| Compound | Space group | Theory | Result | observed |
|---|---|---|---|---|
| LiBrO<sub>3</sub>·H<sub>2</sub>O | P1 | vdW-DF3-opt2 | calculated band gap 3.87 eV | - |
| NiGaSi2 | P3m1 | r2SCAN+rVV10 | cell volume per atom 15.4 A^3/atom | - |
| Ba<sub>8</sub>(BrO<sub>3</sub>)(O<sub>2</sub>)<sub>2</sub>Br<sub>11</sub> | Cm | r2SCAN+rVV10 | cell volume per atom 28.6 A^3/atom | - |
| 3R-MoSeS | R3m | r2SCAN+rVV10 | theoretical density 5.96 g/cm^3; energy relative to competing phases 7 meV atom⁻¹; E<sub>coh</sub> per atom 4.79 eV per atom | - |
| KAu<sub>2</sub> | P6/mmm | DFT (r2SCAN) | calculated band gap 0.00 eV | - |
| AgSbI4 | P2/m | r2SCAN+rVV10 | heat of formation -0.31 eV per atom | - |
| NbO<sub>2</sub> | I4<sub>1</sub>/amd | DFT (r2SCAN) | theoretical density 5.85 g/cm^3; energy relative to competing phases 72 meV atom⁻¹; E<sub>coh</sub> per atom 6.76 eV per atom; DOS(E<sub>F</sub>) 0.24 per eV per atom | NbO2 (I41/a): density = 5.9 g/cm³ (single crystal, 293 K); NbO2 (tetragonal, I41/a): cohesive energy = 6.9272 eV per atom (0 K) |
| Ba2PtH4 | I4/mmm | DFT (r2SCAN) | cell volume per atom 18.7 A^3/atom | - |
| RhTeBr | Pnma | a learned potential, Reuss's bound at 300 K, on a structure that the potential relaxed and DFT didn't | K<sub>R</sub> (300 K, MLIP) 52.5 GPa | - |
| RbRhAs | P4/nmm | r2SCAN+rVV10, from the Fermi surface | average plasma frequency ω<sub>p</sub> 2.88 eV | - |
| TaNiB<sub>2</sub> | Pnma | DFT (r2SCAN) | heat of formation -0.67 eV per atom | - |
| Ca | P6<sub>3</sub>/mmc | isotropic Eliashberg theory in PBEsol | isotropic Migdal–Eliashberg critical temperature 0.0 K | - |
| HgScO<sub>2</sub>F | Pmmm | HSE06, of the electrons alone, at long wavelengths | refractive index anisotropy (Δn) 0.454; refr. index 1.804 | - |
| Rb<sub>2</sub>TlSn<sub>3</sub>I<sub>9</sub> | P4/mmm | optB86b-vdW | total magnetic moment per atom 0.00 μB/atom | - |
| LiBePdBr<sub>5</sub> | Pm | r2SCAN+rVV10 | cell volume per atom 28.1 A^3/atom | - |
| rhombohedral BaTiO<sub>3</sub> | - | DFT (r2SCAN) | theoretical density 5.94 g/cm^3; E<sub>coh</sub> per atom 6.46 eV per atom | BaTiO3 (tetragonal, P4mm): density = 6.08 g/cm³ (293 K) |